First-principles data

NiPtAgCuGa4 (Pmm2) by r²SCAN → energy of formation -0.1 eV/atom